Computed values

Task: estimate the LAK on r2SCAN geometries result for an O atom (bonded to 2 In, 1 Ga and 1 Zn; to 1 In, 1 Ga and 1 Zn without the defect; 3.56 Å from the defect) at interstitial H (charge +1; as a hydroxyl; nearest metals Zn at 2.5 Å, Zn at 2.6 Å, In at 2.7 Å, Zn at 2.9 Å and Zn at 3.0 Å) in non-crystalline InGaZnO₄ formed by cooling at 3 kelvin per picosecond (remark: such values missed their lab check; a learned potential made the glass).
Answer: ¹⁷O quadrupolar coupling constant C_Q 1.74 MHz

Task: estimate the PBE0-D3(BJ)//ωB97X-D3(BJ) result for the gas-phase dissociative ionization e⁻ + In(allyl)Me → InMe⁺ + allyl + 2 e⁻ (remark: not checked against measurements).
Answer: thermochemical onset at 0 K 7.83 eV

Q: What does scalar-relativistic Hartree-Fock give for the B + As system (two neutral atoms in free space) (lowest state found, impact parameter b = 0, vs. Ecm) (remark: not checked against measurements)?
A: The distance of closest approach r0 at E = 1000 eV is 0.3464 Å and the distance of closest approach r0 at E = 3000 eV is 0.2082 Å.

Q: What does B2GP-PLYP-D3(BJ)//ωB97X-D3(BJ) give for the dissociative attachment process e + AlCl(SH) → Cl⁻ + Al(SH) in the gas phase (remark: not checked against measurements)?
A: The thermochemical onset at 0 K is -0.21 eV.